DFT results

## Ir2Ba2S3O in Pm, monoclinic
r2SCAN results
remark: doubtful: the cell and its end members may not have kept one structure
ΔE_mix vs. Cmcm BaIrO2 and Cmcm BaIrS2: 70.63 meV atom⁻¹

## Ba2Ir2SO3 in Pm
mBEEF results
remark: doubtful: it includes the strain energy of another functional's geometry
ΔE_mix vs. Cmcm BaIrO2 and Cmcm BaIrS2: 76.53 meV atom⁻¹